## (111) antifluorite lithium oxide surface, d<sub>slab</sub> = 16.0 Å
HSE06@PBE results
theoretical smallest direct gap: 4.319 eV

## GaInNSb in R3m, no. 160, neutral N vacancy, simulation box of 28 atoms
revTPSS results
electronic density of states near the Fermi level (within about 0.4 eV): 0.208 states/eV per atom

## (11-20) ordered Ga<sub>0.5</sub>Al<sub>0.5</sub>Sb surface in R3m, no. 160, d<sub>slab</sub> = 6.6 Å
SevenNet-l3i5 (machine-learned potential) results
E<sub>surf</sub>: 0.42 J m⁻²

## ordered AlP<sub>0.25</sub>As<sub>0.75</sub> in Amm2, no. 38
DFT-r2SCAN results
lattice parameter along the a axis: 3.981 Å
cell length b: 7.959 Å
c: 11.25 Å